Simulation summary

Crystal  Case  Functional  Remark  Isotropic hyperfine coupling constant of ¹⁷⁷Hf [MHz]  Dipolar ¹⁷⁷Hf hyperfine coupling constant T (A∥ = a_iso + 2T) [MHz]
baddeleyite-type hafnia  interstitial Co atom, charge +2, spin 1/2, about Ci symmetry, nucleus: Hf with 7 O at 2.02 to 2.27 Å, 3.29 Å from the atom with the most spin, mean of 2 alike  PBEsol on HSE06 geometries  hardly checked against measurements for such a metal; the isotropic part lacks core polarization  4.11  0.36